Calculated properties

Crystal & Space group & Method & Result \\
\hline
CaRu2O5 & Pbam & DFT (r2SCAN) & enthalpy of formation -1.7 eV per atom \\
rhombohedral Pd3Sn2Se2 (palladium tin selenide) & R-3m & r2SCAN+rVV10 & B_0 77 GPa \\